formula & symmetry & case & method & remark & result \\
\hline
gaseous AlF3(CO)⁻ & - & doublet, anion of: carbonyltrifluoroaluminium & ωB97X-D3(BJ) & - & Hirshfeld charge on Al 0.51 e; Hirshfeld atomic charge of each F -0.37 e; Hirshfeld fragment charge of CO -0.40 e; Hirshfeld spin population ρ$_{spin}$(Al) 0.13; Hirshfeld atomic spin population of each F 0.00; spin population (Hirshfeld) of coordinated CO 0.84 \\
RuAl(110) (clean surface) & - & Cl atom (bonded to Al and 2 Ru of the surface) of reacted SiHCl3 (split into Cl2Si (on Ru), H (on Ru) and Cl (on Al and Ru)), adsorbed at an areal density of 1.00/nm² & PBEsol ΔSCF on r2SCAN+rVV10 geometries & its lab check passed, but had no case like this; other products may be lower & Cl 2p3/2 binding energy (referenced to the Fermi level, calibrated to one measured line) 198.95 eV \\
aniline adsorbed on bare TiN(111), ending in Ti & - & undissociated, 1.08 molecules/nm² & r2SCAN+rVV10 & the slab's magnetism is unchecked; the slab's magnetism is probably much exaggerated & surface deformation energy 0.15 eV; E$_{def}$(adsorbate) 4.74 eV; adsorbate-surface interaction energy E$_{int}$ at the adsorbed geometry -9.28 eV; nonlocal correlation contribution to the adsorption energy (dispersion) -0.69 eV \\
bond-scission step acac(ad) → CH$_{3}$C(O)CHC(CH$_{2}$)O(ad) + H(ad) on the Ru(10-15) facet & - & acac: acetylacetonate & harmonic transition-state theory on optB88-vdW//rev-vdW-DF2 & the same calculation in rev-vdW-DF2 missed its lab check on barriers & log10 k$_{fwd}$ (s⁻¹) at 200 °C 8.2; log10 k$_{fwd}$ (s⁻¹) at 300 °C 9.0; log10 k$_{fwd}$ (s⁻¹) at 400 °C 9.6; log10 of the reverse rate coefficient in s⁻¹ per surface site at 300 °C, for unit coverages of the reacting species 6.0 \\
gaseous Ru(CO)(NH3) & - & name: ammine(carbonyl)ruthenium & B2GP-PLYP-D3(BJ)//ωB97X-D3(BJ) & not checked against measurements; a ground state's spin is unsure & IP_ad 6.76 eV \\
K + V system (two neutral atoms in free space) & - & lowest-energy state found, with respect to the isolated atoms & scalar-relativistic ωB97M-V & not checked against measurements & interaction potential at an internuclear distance of 1.1 Å 52.97 eV; interaction potential at an internuclear distance of 1.2 Å 35.87 eV; interaction potential at an internuclear distance of 1.3 Å 24.34 eV; interaction potential at an internuclear distance of 1.4 Å 16.42 eV; interaction potential at an internuclear distance of 1.5 Å 11.00 eV; interaction potential at an internuclear distance of 1.6 Å 7.343 eV \\
hydrogenated amorphous silicon (a-Si:H) containing 10% hydrogen (H$_{12}$Si$_{108}$ supercell) & - & one NO molecule, at the bottleneck of one simulation cell, centered 1.35 Å from the nearest atom of the unperturbed glass, shortest guest–host contact O···H 2.09 Å & PBE0-D3(BJ) on r2SCAN+rVV10 geometries & not checked against measurements; a learned potential made the glass; the search can miss sites where the gas takes an electron or reacts; for the intact gas, which may also react with the glass; the gas reacts beyond the saddle & E$_{TS}$ − E$_{gas}$ for permeation (TS: highest point of the easiest path through the glass, gas: free-gas reference state) 1.28 eV; diffusion activation energy E$_{D}$ (maximum along the most favourable pathway through the glass, measured from the most stable site) 1.30 eV \\
InGaZnO$_{4}$ (amorphous, low density, 5.24 g/cm³) & - & O atom (bonded to 1 In, 1 Ga and 2 Zn; 3.83 Å from the defect) at interstitial H (charge -1; as a hydroxyl; nearest metals In at 2.6 Å, Zn at 2.6 Å, Ga at 3.0 Å, Ga at 3.0 Å and Ga at 3.1 Å) & HSE06 on r2SCAN geometries & such values missed their lab check; a learned potential made the glass; metals trap two of the electrons, and in HSE06 such forms are almost never as stable as charge +1 & ¹⁷O QCC (C_Q) 1.68 MHz \\
PdSi & Pnma & complex of one Pd atom on an Si site and one Si vacancy & r2SCAN meta-GGA & this method missed its lab check on diffusion in compounds & E$_{m}$ along b 0.67 eV; b-axis diffusion activation energy, E$_{f}$ + E$_{m}$, stoichiometric crystal at 300 °C 3.31 eV; b-direction migration barrier E$_{m}$ (reference: lowest metastable intermediate on the path) 0.41 eV \\
ZrB$_{2}$ & P6/mmm & neutral Zr monovacancy, rich limits from the elemental reference phases or the onset of spontaneous vacancy formation, neglecting secondary compound phases & RPBE on r2SCAN geometries & not checked against measurements; may not be converged with the cell's size & formation energy under Zr-rich conditions 5.01 eV; formation energy under B-rich conditions 2.02 eV \\
the aqueous oxidation of the Si-Ge bond of SiH2(GeH3)-GeH3 (a cluster model of SiGe) by peracetic acid & - & 3 further explicit waters, etchant at 1 mol/L, one-step oxidation & LC-ωPBE-D3(BJ)/SMD//B3LYP-D4 & this method missed its lab check & Gibbs free energy of the reactant complex relative to the separated reactants at 25 °C 19.5 kJ mol⁻¹; Gibbs energy of the transition state relative to the separated reactants (Si-O forms, Ge-O forms, Si-Ge breaks, O-O breaks and H transfer, 25 °C) 136.7 kJ/mol; G(product complex) − G(separated reactants) at 25 °C -401.5 kJ mol⁻¹ \\
a-SiOCN containing 11 at.% H (Si$_{40}$O$_{40}$N$_{18}$C$_{10}$H$_{14}$ cell) & - & one NH3 molecule & r2SCAN on r2SCAN+rVV10 geometries & not checked against measurements; the glass is a bond-switching model & dissolution energy at the most favourable site (referenced to the free gas, negative for binding, 5-cell median) -0.51 eV \\
dissociative attachment process e + AlCl(NCO) → Cl⁻ + Al(NCO) in the gas phase & - & - & r2SCAN-D4//ωB97X-D3(BJ) & not checked against measurements & minimum energy thermochemically required for the reaction at 0 K -0.18 eV \\
amorphous mixed oxide of indium, gallium and zinc in the atomic proportions 1:3:2 & - & Zn atom (bonded to 5 O; 3.61 Å from the defect) at an O vacancy holding two H (charge 0; as two H on metals; the missing O was bonded to 2 In, 1 Ga and 1 Zn; nearest metals In at 1.6 Å, Ga at 1.8 Å, Zn at 2.7 Å, In at 3.3 Å and Ga at 3.8 Å) & LAK on r2SCAN geometries & such values missed their lab check; a learned potential made the glass; the structure isn't a minimum in HSE06; includes a lasting rearrangement of the glass & ⁶⁷Zn NMR quadrupolar coupling parameter C_Q 9.9 MHz \\
amorphous Al2O3 with 7.2 F per nm² & - & surface Al atom (bonded to 2 F and 3 O; 1.5 Å below the surface's top heavy atom) & HSE06 ΔSCF on r2SCAN+rVV10 geometries & its lab check passed, but had no case like this; one small patch, and a learned potential made the glass; the surface is metastable, as it has a lower form & Al 2p3/2 binding energy shift relative to the substrate peak -0.10 eV \\
zinc-blende GaAs & - & Ga monovacancy, charge -2, spin 1/2, about C3v symmetry, nucleus: As with 4 Ga at 2.45 to 2.48 Å, 4.03 Å from the atom with the most spin, mean of 3 alike & DD-PBE0 on HSE06 geometries & sensitive to the k-mesh & ⁷⁵As nuclear quadrupole coupling constant 7.97 MHz; N↑ − N↓ in the atom's Voronoi cell 0.043 electrons \\
gas-phase dissociative ionization e⁻ + BMe2(OH2) → BMe(OH2) + CH3⁺ + 2 e⁻ & - & - & B2GP-PLYP-D3(BJ)//ωB97X-D3(BJ) & not checked against measurements; a ligand is only loosely held, with no true bond & minimum energy thermochemically required for the reaction at 0 K 12.96 eV \\
wurtzite AlN doped with 33.3% La on the cation sites & - & (0001) layer biaxially strained by -3%, one Al$_{32}$La$_{16}$N$_{48}$ quasirandom cell, no configurational averaging & DFT-LDA & not checked against measurements & ε$_{⊥}$(0) relative to c at fixed strain 16.43; static dielectric tensor component ε$_{33}$ at fixed strain 18.63 \\
reaction Ir(acac)3(g) + 3/2 SiH4(g) → Ir(s) + 3/2 SiH3OC(CH3)(CHC(CH3)(O))(g) + 3/2 Hacac(g) & - & Hacac: acetylacetone (enol), acac: acetylacetonate & ωB97M(2) with measured sublimation enthalpies & the same calculation in ωB97M-V missed its lab check & change in enthalpy on reaction, ΔH, at 298 K -0.77 eV \\
gaseous BH2(tBu) & - & name: (tert-butyl)borane & ωB97M-V without VV10//ωB97X-D3(BJ) & not checked against measurements & average static electronic dipole polarizability 9.92 Å³ \\
wurtzite AlN & P6$_{3}$mc & C interstitial, defect charge 0, Cs point symmetry & RPBE at r2SCAN's lattice & the ground state's spin is unsure & C–N bond length at the defect 1.316 angstrom \\
the reactant complex of the gas-phase ligand exchange MoCl4 + SiH3N(CH3)2 → Mo(N(CH3)2)Cl3 + SiH3Cl & - & triplet & r2SCAN-D4//ωB97X-D3(BJ) & not checked against measurements & enthalpy minus the summed enthalpies of the isolated reactants, all at 298 K -74.7 kJ mol⁻¹ \\
amorphous SiO$_{2}$ surface bearing 4.1 OH per square nanometer & - & etch step (*O)SiF3 + HCOOH(g) → *OH + SiF3(OCHO)(g) (HCOOH breaking the last Si-O back bond; once the site has reacted with 2 HF), Si site, reactant r(Si-F) = 1.56, 1.57, 1.57 Å and r(Si-O) = 1.60 Å, rupture of the 1.60 Å bond, A$_{cell}$ = 1.45 nm² & rev-vdW-DF2//r2SCAN+rVV10 & r2SCAN+rVV10 missed its lab check on barriers; a higher saddle may lie on the way; one patch of a glass that a learned potential made; one site of one small amorphous model; the saddle covers only a later part of the step; the saddle covers only part of the step; the surface is metastable, as it has a lower form & E$_{a}$,rev (from adsorbed products) 0.11 eV \\
gaseous V(NEtMe)2 & - & name: bis(ethylmethylamido)vanadium & B2GP-PLYP-D3(BJ)//ωB97X-D3(BJ) & not checked against measurements & IP_ad 5.53 eV; adiabatic electron affinity (AEA) 0.23 eV; first VDE of the corresponding monoanion 0.54 eV \\